Simulation summary

B substituting for Si in plane 3 (site 1, 4 Si neighbors) at the a-Ti0.50Si0.50/Si interface, sample 26 | r2SCAN (our DFT code, on VASP's structure, k points: 4) | segregation energy E_seg from the bulk: -0.911 eV | change in n-type Schottky barrier height: 0.336 eV
oxygen on a monolayer of Ru on Pt(111), after 1 L of O2 at 600 K | kinetic Monte Carlo on BEEF-vdW (Quantum ESPRESSO) | θO: 0.15 ML
oxygen adsorbed on Ir(111) strained by +2.5% | PET-MAD (a learned potential) | adsorption energy E_ads of O at 1/4 monolayer: -2.94 eV | differential O adsorption energy from 1/4 to 1/2 ML: -2.27 eV | differential O adsorption energy from 1/2 to 1 ML: -1.07 eV | ω⊥ of adsorbed O at θ = 1/4 ML: 442 cm-1
O-covered Co(0001) | the mean of r2SCAN and BEEF-vdW | adsorption energy E_ads of O at 1/4 monolayer: -2.59 eV | differential O adsorption energy from 1/4 to 1/2 ML: -1.70 eV | differential O adsorption energy from 1/2 to 1 ML: -0.842 eV | ω⊥ of adsorbed O at θ = 1/4 ML: 503 cm-1 | energy change on swapping the surface and subsurface layers under oxygen: 0.00 eV/atom
Mo Σ11(332) GB (configuration 2) with interstitial S at site 1 | PET-MAD (a learned potential) | grain boundary segregation energy per defect: -3.08 eV | specific grain-boundary energy: 1.41 J/m2 | grain boundary expansion: 0.275 angstrom
a Σ5(310) grain boundary in Co, second form, with S in hole 1 and B in hole 3 | PET-OMATPES (a learned potential) | grain boundary segregation energy per defect: -2.00 eV | specific grain-boundary energy: -1.52 J/m2 | grain boundary expansion: 1.25 angstrom
B for Si in plane 2 (site 1, with 4 Si as neighbours) at a contact of amorphous Ti0.50(Si,Ge)0.50 on Si0.5Ge0.5, sample 3 | r2SCAN (VASP, relaxed) | segregation energy E_seg from the bulk: 0.038 eV | change in n-type Schottky barrier height: 0.167 eV | dopant-induced volume change ΔV: -14.8 Å^3
C impurity occupying Si site 1 in atomic plane 1 of an amorphous Ti0.62(Si,Ge)0.38 contact to Si0.5Ge0.5 (sample 3, neighbouring atoms: 3 Ti, 2 Ge and 1 Si) | PET-MAD (a learned potential, unrelaxed) | segregation energy E_seg from the bulk: 0.0851 eV
reaction in which B(SH) inserts into the bond between H3Si and SiH3 | OrbMol (a learned potential, on PBE0 structures) | ΔE_rxn: -276.20 kJ mol⁻¹ | singlet–triplet gap of the inserting species: 162.96 kJ mol⁻¹
a Σ5(310) grain boundary in Co with B in hole 1 and B in hole 2 | PET-OMATPES (a learned potential) | grain boundary segregation energy per defect: -1.87 eV | specific grain-boundary energy: -1.62 J/m2 | grain boundary expansion: 0.566 angstrom
Σ5(210) grain boundary in Cu with O at interstitial site 1 and C at interstitial site 2 (2-fold supercell) | PET-MAD (a learned potential) | grain boundary segregation energy per defect: -0.806 eV | specific grain-boundary energy: 0.0676 J/m2 | grain boundary expansion: 0.643 angstrom
oxygen on a monolayer of Ru on Ir(111) | BEEF-vdW (Quantum ESPRESSO) | adsorption energy E_ads of O at 1/4 monolayer: -2.72 eV | differential O adsorption energy from 1/4 to 1/2 ML: -2.15 eV | work function change at 1/4 ML: 0.24 eV | ω⊥ of adsorbed O at θ = 1/4 ML: 467 cm-1
As-doped a-Ti0.33(Si,Ge)0.67/Si0.5Ge0.5 contact sample 3 (dopant on Si site 1, plane 1, coordination: 1 Ge + 3 Si) | r2SCAN (VASP, relaxed) | segregation energy E_seg from the bulk: -0.786 eV | change in n-type Schottky barrier height: -0.363 eV | dopant-induced volume change ΔV: 1.32 Å^3
oxygen adsorbed on Cu(111) strained by +7.5% | PET-MAD (a learned potential) | adsorption energy E_ads of O at 1/4 monolayer: -3.05 eV | differential O adsorption energy from 1/4 to 1/2 ML: -2.04 eV | differential O adsorption energy from 1/2 to 1 ML: -0.37 eV | ω⊥ of adsorbed O at θ = 1/4 ML: 372 cm-1
substitutional Sb on Si site 13 (5 Ti and 4 Si neighbors) in the film of the amorphous Ti0.33Si0.67/Si contact (sample 4) | a tunnelling model on HSE06 with spin–orbit coupling | log₁₀ of contact resistivity ρc in Ω-cm²: -8.98
oxygen on +5%-strained Ru_ML/Ag/Pt(111) | PET-MAD (a learned potential) | adsorption energy E_ads of O at 1/4 monolayer: -5.08 eV | differential O adsorption energy from 1/4 to 1/2 ML: -4.03 eV | differential O adsorption energy from 1/2 to 1 ML: -3.35 eV | ω⊥ of adsorbed O at θ = 1/4 ML: 334 cm-1